Calculated properties

Task: estimate the DFT-PBEsol result for La2 Se6 Tl3 Y1 [C2/m].
Answer: longitudinal sound velocity v_l (polycrystalline) 3.245 km/s, transverse wave speed c_T in a polycrystalline solid 1.812 km/s and elastic-constant Debye temperature T_D 193.8 K

Q: What does DFT (LDA) give for Al3 As2 B1 P2 [Fmm2]?
A: The longitudinal sound velocity v_l (polycrystalline) is 7.116 km/s, the transverse wave speed c_T in a polycrystalline solid is 4.129 km/s and the elastic-constant Debye temperature T_D is 514.9 K.

Task: estimate the PET-OMat-S (machine-learned potential) result for As1 In4 P3 [Cm].
Answer: longitudinal sound velocity v_l (polycrystalline) 4.429 km/s, transverse wave speed c_T in a polycrystalline solid 2.481 km/s and elastic-constant Debye temperature T_D 273.3 K

Q: What does DFT-HSE06 give for Co2 In1 Mn1 [Fm-3m] (remark: doubtful)?
A: The longitudinal sound velocity v_l (polycrystalline) is 4.634 km/s, the transverse wave speed c_T in a polycrystalline solid is 2.751 km/s and the elastic-constant Debye temperature T_D is 364.1 K.

Q: What does PET-OMAD-S (machine-learned potential) give for Bi1 Ir1 Zr1 [F-43m]?
A: The longitudinal sound velocity v_l (polycrystalline) is 3.886 km/s, the transverse wave speed c_T in a polycrystalline solid is 1.843 km/s and the elastic-constant Debye temperature T_D is 220.6 K.

Q: What does DFT-PBEsol give for As1 La2 N2 Ni4 P1 [Amm2]?
A: The longitudinal sound velocity v_l (polycrystalline) is 5.980 km/s, the transverse wave speed c_T in a polycrystalline solid is 3.338 km/s and the elastic-constant Debye temperature T_D is 461.5 K.

Q: What does DFT-PBEsol give for In3 Ni2 Sn3 Sr2 [C2]?
A: The longitudinal sound velocity v_l (polycrystalline) is 3.699 km/s, the transverse wave speed c_T in a polycrystalline solid is 1.889 km/s and the elastic-constant Debye temperature T_D is 219.0 K.

Q: What does DFT-PBEsol give for Ge4 Ni3 Pt1 Ti4 [P-43m]?
A: The longitudinal sound velocity v_l (polycrystalline) is 5.904 km/s, the transverse wave speed c_T in a polycrystalline solid is 3.241 km/s and the elastic-constant Debye temperature T_D is 433.4 K.

Task: estimate the DFT-PBEsol result for Mo1 Si2 Ta2 Zr1 [Fmm2].
Answer: longitudinal sound velocity v_l (polycrystalline) 5.807 km/s, transverse wave speed c_T in a polycrystalline solid 3.245 km/s and elastic-constant Debye temperature T_D 426.1 K

Q: What does PET-OMat-S (machine-learned potential) give for Mn4 Ti1 Zr1 [F-43m]?
A: The longitudinal sound velocity v_l (polycrystalline) is 5.441 km/s, the transverse wave speed c_T in a polycrystalline solid is 2.324 km/s and the elastic-constant Debye temperature T_D is 328.3 K.

Task: estimate the DFT-PBEsol result for Au4 Ba1 Ca1 Si4 [Cmmm].
Answer: longitudinal sound velocity v_l (polycrystalline) 4.073 km/s, transverse wave speed c_T in a polycrystalline solid 2.101 km/s and elastic-constant Debye temperature T_D 259.7 K

Task: estimate the SevenNet-l3i5 (machine-learned potential) result for HfAuLi2 [F-43m].
Answer: longitudinal sound velocity v_l (polycrystalline) 3.262 km/s, transverse wave speed c_T in a polycrystalline solid 1.236 km/s and elastic-constant Debye temperature T_D 162.5 K

Q: What does DFT-PBEsol give for Co2 Fe1 Sn1 [P4/mmm]?
A: The longitudinal sound velocity v_l (polycrystalline) is 5.240 km/s, the transverse wave speed c_T in a polycrystalline solid is 2.612 km/s and the elastic-constant Debye temperature T_D is 372.1 K.

Q: What does DFT-HSE06 give for Ag1 Cu3 Ti2 [P-6m2]?
A: The longitudinal sound velocity v_l (polycrystalline) is 5.055 km/s, the transverse wave speed c_T in a polycrystalline solid is 2.559 km/s and the elastic-constant Debye temperature T_D is 352.4 K.

Task: estimate the DFT-PBEsol result for Ag3 In3 Se5 Te1 [Cm].
Answer: longitudinal sound velocity v_l (polycrystalline) 3.676 km/s, transverse wave speed c_T in a polycrystalline solid 1.776 km/s and elastic-constant Debye temperature T_D 210.7 K

Q: What does DFT-r2SCAN give for CsNaK4I6 [C2/m]?
A: The longitudinal sound velocity v_l (polycrystalline) is 2.471 km/s, the transverse wave speed c_T in a polycrystalline solid is 1.368 km/s and the elastic-constant Debye temperature T_D is 127.5 K.